Computed values

Compound & Symmetry & Case & Theory & Remark & Result \\
\hline
Mn4CuAl5 intermetallic & P4/mmm, no. 123 & (110) slab, d_slab = 3.9 Å & DFT-HSE06 & - & DOS within ~0.2 eV of E_F 0.328 states/eV per atom; electron spin polarization in an energy window around E_F -36.35 %; maximum spin magnetic moment on a single atom 3.871 Bohr magnetons \\
LaIr2B2C & I4/mmm, no. 139 & - & v2-sregTM & - & DOS within ~0.2 eV of E_F 0.400 states/eV per atom \\
NiCuAl3 intermetallic & R3m, no. 160 & (11-20) slab, d_slab = 6.9 Å & r2SCAN+rVV10 & doubtful & DOS within ~0.2 eV of E_F 0.447 states/eV per atom \\
HfZrMoZn intermetallic & P4mm, no. 99 & (110) slab, d_slab = 4.8 Å & DFT-PBEsol & - & DOS within ~0.2 eV of E_F 0.895 states/eV per atom \\